(010) orthorhombic Zr₂HfCN₂ surface in Immm, orthorhombic, 9.2 Å slab | PBE | mean nearest-neighbor separation: 2.205 angstrom | distance between the top and bottom atomic planes of the slab: 7.010 angstrom | separation of the closest pair of atoms: 2.119 angstrom